Simulation summary

Crystal & Case & Functional & Remark & Quadrupole coupling C_Q of ¹⁷O [MHz] & Field-gradient asymmetry η \\
\hline
amorphous InGaZnO4 of low density (5.53 g/cm³) & O atom (bonded to 2 Ga and 1 Zn; 2.72 Å from the defect) at interstitial H (charge -1; as H on metal; nearest metals Zn at 1.6 Å, Zn at 2.0 Å, Zn at 2.6 Å, Ga at 3.1 Å and Ga at 3.2 Å) & DFT (r2SCAN) & such values missed their lab check; a learned potential made the glass; usually not the lowest form at this charge & -5.16 & 0.48 \\